Calculated properties

With r2SCAN, we obtain for Li4CuNBrCl (space group Imm2) (+0.5% biaxial strain in the (010) plane) a maximum first-shell bond length around lithium of 1.994 Å and an out-of-plane strain normal to (010) of -0.327 %.
Calculations on Ag2CdGeS3Se (space group #8) with PET-OMat-S+D3(BJ) (machine-learned potential) yield a bulk modulus K of 55 GPa.
Calculations on InGaN2 (space group I-42d) (-1% biaxial strain in the (001) plane) with r2SCAN yield an average volume per atom of 13.3 A^3/atom.
Calculations on Mg2AuCu (space group #123) with PET-OMAD-S (machine-learned potential) yield an average volume per atom of 16.2 A^3/atom.
With PBEsol, we obtain for Al2AsSb (space group #160) a hole effective mass mh* harmonically averaged over directions of 0.191 m_e, a shear modulus (VRH average) of 33.32 GPa, an isotropic Young's modulus in the Voigt–Reuss–Hill (VRH) scheme of 84.54 GPa, an elastic stiffness c11 of 110.3 GPa and an elastic stiffness c12 of 37.87 GPa.
Calculations on Mg2AuN (space group R3m) with WC (remark: doubtful: it includes the strain energy of another functional's geometry) yield a ΔHf of -0.62 eV atom⁻¹.
Calculations on MgZr3N (space group Pm-3m) with PBEsol yield a bulk resistivity at room temperature of 28.1 μΩ-cm.
Calculations on SrPtGaSn2 (space group Fmm2) with HSE06 yield an average volume per atom of 24.2 A^3/atom.
With PBEsol, we obtain for AgCu2PSe4 (space group #121) a shear modulus (VRH average) of 20.65 GPa, an isotropic Young's modulus in the Voigt–Reuss–Hill (VRH) scheme of 56.42 GPa, an elastic stiffness c11 of 92.53 GPa, an elastic stiffness c12 of 64.79 GPa, an elastic stiffness c13 of 60.55 GPa and an elastic stiffness c33 of 79.72 GPa.
Calculations on Ti3Cu (space group #123) with PBEsol (remark: without LO-TO splitting) yield a maximum zone-center phonon frequency (no LO-TO splitting) of 274 cm^-1.
Calculations on Cu2Fe2Te3S (space group #5) with PBEsol (remark: not the ground state) yield a ΔHf of 0.01 eV atom⁻¹.
Calculations on AgSc2Au (space group #225) (in the unit cell of MgSc2Au) with r2SCAN yield an average nearest-neighbor distance of 2.986 Å and a mean Ag-site bond distance (CN = 8) of 2.986 Å.